Computed values

- CuScW2O8 [P-1, No. 2], electrons as charge carriers: r2SCAN+SOC (remark: The undoped crystal's own electrons and holes change the coefficient by 10 μV/K or more up to 10¹⁹ per cm³ at 900 K, and the second set's often at heavier doping and lower temperature too. Those values hang on the gap, and on giving electrons and holes the same relaxation time. r2SCAN usually makes a gap too narrow. HSE06 gives these bands a gap of 2.08 eV) thermoelectric power at 300 K and a carrier density of 1e+18 cm⁻³ -666 uV/K, thermoelectric power at 300 K and a carrier density of 1e+19 cm⁻³ -468 uV/K, thermoelectric power at 300 K and a carrier density of 1e+20 cm⁻³ -273 uV/K, thermoelectric power at 300 K and a carrier density of 1e+21 cm⁻³ -107 uV/K